Simulation summary

Q: What does r2SCAN on r2SCAN+rVV10 geometries give for a free-standing (-111) film of 6 cation layers cut from monoclinic (P21/c) HfO2 (bare, doped with 1 Al for Hf and 1 F for O per 44 Å² cell, dopants in the outermost cation layer) (remark: the same calculation in r2SCAN+rVV10 missed its lab check)?
A: The E_seg (referenced to the film center, negative if favorable) is -1.077 eV per Al.